{"formula": "monoclinic HfO2", "case": "Al–Al defect pair (Al_Hf–Al_Hf), lowest-energy structure taken separately for each charge", "xc": "DD-r²SCAN", "remark": "not checked against measurements", "relaxation volume in charge state -2 with the Fermi level at the valence band maximum [Å³]": -3.4, "relaxation volume of the defect with charge -2, electron chemical potential at the CBM [Å³]": -5.9, "formation energy shift per percent of tensile biaxial (001) strain, q = -2, at EF = EV [meV/%]": 260, "strain derivative of the defect formation energy under uniaxial tension along [100], charge state -2, Fermi level at the VBM [meV/%]": -43}